DFT results

Task: estimate the SCAN result for VW3MoC4N [Cm, no. 8] (uniaxially strained by +1.5% along [100]).
Answer: electronic density of states near the Fermi level (within about 0.2 eV) 0.147 states/eV per atom

Q: What does DFT-PBE give for a sheet of W2Se3Te (remark: doubtful)?
A: The valence band maximum below the vacuum level is 4.75 eV.

Q: What does AM05 give for ordered Sn0.5Si0.5O2 [I-4, no. 82] (remark: doubtful)?
A: The mean atomic volume is 18.3 Å³ per atom.

Q: What does DFT-PBE give for Ta2O5 [Cm, no. 8]?
A: The conduction-band effective mass is 2.28 mₑ.